DFT results

Task: estimate the r²SCAN+rVV10 result for the tin tungsten oxide SnWO5 (P-1, #2).
Answer: volume 12 Å³/atom

Q: What does r²SCAN+rVV10 give for IrAu3OF4 (Cmme, #67)?
A: The volume is 16 Å³/atom.

Task: estimate the r2SCAN result for K2ReCl2F4 (P21/m).
Answer: energy of formation -2.3 eV/atom

Q: What does HSE06 give for β-NaFeO2-type cadmium germanium nitride?
A: The theoretical least direct gap is 2.26 eV.